First-principles data

compound; case; theory; remark; principal ¹⁷⁷Hf hyperfine value (smallest in size) [MHz]; principal ¹⁷⁷Hf hyperfine value (middle in size) [MHz]; principal ¹⁷⁷Hf hyperfine value (largest in size) [MHz]
monoclinic HfO2; H_{i}-Ti_{Hf}, charge 0, spin 1/2, about C1 symmetry, nucleus: Hf with 7 O at 2.04 to 2.24 Å, 3.51 Å from the atom with the most spin; HSE; "hardly checked against measurements for such a metal; the isotropic part lacks core polarization"; 5.11; 5.50; 5.94